Cl_i near the a-SiO₂/a-InGaZnO₄ interface, distance to interface 2 = 0.1 Å, in a-InGaZnO₄, CN(O) = 1 at q = +1, CN(In) = 1 and CN(Si) = 1 at q = -1 by hybrid DFT (HSE06) (remark: one site in one model; shallow levels aren't counted) -> thermodynamically stable charge state with EF at the valence band maximum of amorphous InGaZnO₄ 1 e, equilibrium charge state at EF = EC in a-InGaZnO₄ -1 e